According to HSE06 hybrid DFT, Ge-site Bi (BiGe) (8-fold site) in Rh4ScLa2Ge3 [C222, #21] (substituted fraction x = 1/9) (remark: doubtful: it includes the strain energy of another functional's geometry) has a substitution energy of 0.41 eV.

At the rev-vdW-DF2 level, a sheet of Nb2Te [P4/nmm, #129] (1L nanosheet) (remark: doubtful: it includes the strain energy of another functional's geometry) shows a formation energy of -0.16 eV/atom.

According to HSE06+D3(BJ), a sheet of SnZrSe4 [Pmn2_1, #31] (3-layer slab) (remark: doubtful) has a theoretical band gap of 0.37 eV.

At the PET-MAD-S 1.6 (machine-learned potential) level, AlZn2Y2 [P4/mbm, #127] shows a lowest optical phonon at the zone centre (negative if imaginary) of -65.69 cm⁻¹.